formula, space group, case, method, remark, result
Hf2Ni2Sn (1 0 1), P4_2/mnm, slab thickness = 9.7 Å, DFT-HSE06, doubtful: it includes the strain energy of another functional's geometry, surface energy 1.8 J/m2
Sr3CoC3N3 (0001), P6_3/m, slab thickness = 10.7 Å, N12-SX, -, ionization potential 2.2 eV
1T-NbS2, P-3m1, "Pt substituting for Nb, 1 in 9", r2SCAN+D3(BJ), -, density of states within about 0.4 eV of the Fermi level 0.470 states/eV per atom
TaVGe, Pnma, -, DFT-PBEsol, -, formation energy -0.5 eV/atom
Hf2RuRh, P4/mmm, -, DFT-PBEsol, -, bulk modulus 204 GPa
MnAgAl2, P4/mmm, -, DFT-r2SCAN, -, volume 15 Å³/atom
Fe5Si (10-10), P-3m1, slab thickness = 10.2 Å, DFT-r2SCAN, -, magnetic moment 2.1 μB/atom
D03 Fe3Ni, -, -, DFT-PBEsol, -, magnetic moment 2.1 μB/atom
Rh5Pt2, I4/mmm, -, PET-OMat-S (machine-learned potential), -, elastic constant C44 116.6 GPa; Poisson's ratio (Hill average) 0.303; longitudinal speed of sound in a polycrystal 5.146 km/s; transverse speed of sound in a polycrystal 2.733 km/s; elastic Debye temperature 372.9 K
RhPt3Al4, R3, "Pd substituting for Pt, 1 in 12", MS1, doubtful: it includes the strain energy of another functional's geometry, substitution energy 0.2 eV
Cs3As2Cl9, P-3m1, "Ba substituting for Cs (site 2 of 2), 1 in 6", DFT-r2SCAN, -, substitution energy -1.0 eV
Y6Ge2SbSe3, P-1, "neutral Sb-on-Y antisite (next to 1 Ge, 2 Sb and 3 Se), 36-atom cell, from the pure elements", DFT-HSE06, doubtful: it includes the strain energy of another functional's geometry, formation energy 3.4 eV
stannite Cu2ZnGeTe4, -, "Ag on the Cu site (Ag_Cu), site fraction 1/8", r2SCANh, -, calculated gap between filled and empty levels 0.364 eV
VPt2Se4Te2, C2/m, "S on the Te site (S_Te), site fraction 1/6", r2SCAN+D3(BJ), -, lattice constant a 6.374 Å; lattice constant b 11.13 Å; lattice constant c 5.691 Å; mean distance from the doped site to its 3 nearest neighbours 2.382 Å; change in volume per atom -0.795 %
Ti2NbAl3, Cmmm, "Zn on the Al site (Zn_Al) (next to 4 Al, 2 Nb and 6 Ti), site fraction 1/18", DFT-r2SCAN, -, density of states within about 0.4 eV of the Fermi level 0.640 states/eV per atom
NbTe5, Cmcm, "free-standing 2D crystal, 1L", DFT (LDA), -, density of states within about 0.2 eV of the Fermi level 0.427 states/eV per atom